First-principles data

According to PBEsol, CsKPbF6 in P3m1, no. 156 (under biaxial strain of -3% in the (0001) plane, other dimensions fixed) has a lowest zone-center optical phonon frequency (negative if imaginary) of -25.48 cm-1, a direction-averaged optical dielectric constant of 2.486, a mean long-wavelength refractive index of 1.577 and an extraordinary minus ordinary refractive index of -0.024.

According to SevenNet-l3i5 (machine-learned potential), Ba2CuO2F2 in I4/mmm (remark: doubtful: the differences between the cells may be largely numerical noise or rounding; without LO-TO splitting) has a highest phonon wavenumber at q = 0 (without LO–TO splitting) of 469 cm-1.